monoclinic zirconium dioxide (P21/c), Ge(Zr)–Mg(Zr) pair, charge -1, spin 1/2, about C1 symmetry, nucleus: Ge with 6 O at 1.85 to 2.04 Å, part of the defect, 1.85 Å from the atom with the most spin by r2SCAN on HSE06 geometries (remark: this charge is never the stable one; the isotropic part lacks core polarization) -> ⁷³Ge Fermi contact hyperfine interaction 8.66 MHz, b(⁷³Ge) (hyperfine tensor with A∥ = a + 2b) 0.26 MHz
adsorbed SiH3CH3 → adsorbed SiH2CH3 + adsorbed H on Ni/Si-terminated NiSi(111) bearing 1.9 Me-amd ligands per nm², 1.54 nm² cell, Me-amd: N,N'-dimethylacetamidinate by RPBE//rev-vdW-DF2 (remark: the search may have missed a lower arrangement of the layer; the clean surface's cell may differ in width; it binds differently on the clean surface) -> coverage-induced shift of the transition-state energy from its clean-surface value, both relative to the gas phase -0.02 eV
O(2×1)/Mo(110) (θ = 0.50 ML, threefold hollow), reaction MoO2Cl2 → MoO2Cl* + Cl* (dissociative adsorption), lateral cell area of 1.12 nm² by r2SCAN+rVV10 (remark: a structure isn't fully relaxed; its electronic state is in doubt; other bonds change too) -> ZPE correction to E_a (initial state of the path as reference) -0.03 eV
amorphous In-Zn mixed oxide with a molar In-to-Zn ratio of 1:3, Zn atom (bonded to 4 O at 1.96 to 2.15 Å), pristine, quenched model 5 by r2SCAN with semicore states (remark: such values missed their lab check; a learned potential made the glass) -> C_Q(⁶⁷Zn) 22.6 MHz